* Pd7InSb2As2 in C2/m: PBEsol (remark: doubtful: it relaxed to a cell whose proportions differ from the given one's by over 8%) formation energy -0.39 eV/atom
* ZrFeSb(10-10) surface in P63mc, 11.2 Å film: r²SCAN magnetic moment 0.64 μB/atom